{"compound": "Zn2TeO5", "space_group": "C2/c", "method": "r2SCAN", "elastic stiffness C11 [GPa]": 197, "elastic stiffness C12 [GPa]": 129, "elastic stiffness C13 [GPa]": 120, "elastic stiffness C22 [GPa]": 200, "elastic stiffness C23 [GPa]": 111, "elastic stiffness C33 [GPa]": 278}
{"compound": "NiAl2Se4", "space_group": "R-3m", "method": "r2SCAN+rVV10", "elastic stiffness C11 [GPa]": 109, "elastic stiffness C12 [GPa]": 34.5, "elastic stiffness C13 [GPa]": 12.5, "elastic stiffness C33 [GPa]": 49.9, "elastic stiffness C44 [GPa]": 11.2, "elastic stiffness C14 [GPa]": -1.7}
{"compound": "Y12Cu6Sn", "space_group": "Im-3", "method": "r2SCAN", "elastic stiffness C11 [GPa]": 88.7, "elastic stiffness C12 [GPa]": 41.4, "elastic stiffness C44 [GPa]": 30.9}
{"compound": "RuCoSb4", "space_group": "P2/m", "method": "r2SCAN", "elastic stiffness C46 [GPa]": -6.3}
{"compound": "Gd(C2O4)Cl·3H2O", "space_group": "P21/c", "method": "r2SCAN+rVV10", "elastic stiffness C44 [GPa]": 23.7, "elastic stiffness C55 [GPa]": 17.2, "elastic stiffness C66 [GPa]": 18.5, "elastic stiffness C15 [GPa]": 4.1, "elastic stiffness C25 [GPa]": 0.7, "elastic stiffness C35 [GPa]": 13.5}
{"compound": "ZnAs2", "space_group": "I4122", "method": "r2SCAN", "elastic stiffness C11 [GPa]": 72.1, "elastic stiffness C12 [GPa]": 49.2, "elastic stiffness C13 [GPa]": 33.3, "elastic stiffness C33 [GPa]": 111, "elastic stiffness C44 [GPa]": 44.1, "elastic stiffness C66 [GPa]": 53.4}
{"compound": "SnGaPd4Mn2", "space_group": "R-3m", "method": "r2SCAN", "elastic stiffness C11 [GPa]": 225, "elastic stiffness C12 [GPa]": 114, "elastic stiffness C13 [GPa]": 96.4, "elastic stiffness C33 [GPa]": 235, "elastic stiffness C44 [GPa]": 35.2, "elastic stiffness C14 [GPa]": -27.4}
{"compound": "Ti2P", "space_group": "Pnma", "method": "r2SCAN", "elastic stiffness C44 [GPa]": 104, "elastic stiffness C55 [GPa]": 62.4, "elastic stiffness C66 [GPa]": 127}